With r2SCAN, we obtain for interstitial Au in zinc-blende GaAs [F-43m] (charge +1) a minimum principal value of the onsite force-constant tensor Φ_ii of the gold atom of 1.6 eV/Å², an on-site force constant of Au along the intermediate principal axis of 8.8 eV/Å² and a largest eigenvalue of the on-site force-constant matrix of Au of 8.8 eV/Å².